crystal  symmetry  theory  computed offset of the absorption onset above the band gap [eV]  optical absorption edge at 10 μm⁻¹ (direct transitions only) [eV]  optical absorption coefficient for vertical transitions at a wavelength of 589 nm [per μm]  η_max of an ideal 0.5 μm thick solar cell (direct transitions only) [%]
monoclinic K2YPuSe4  P2/m, No. 10  r2SCAN+rVV10 shifted to the HSE06 gap  0.24  3.47  0.12  15.7
MgMnCrS4  C2/c  r2SCAN shifted to the HSE06 gap  0.12  0.96  3.3  24.7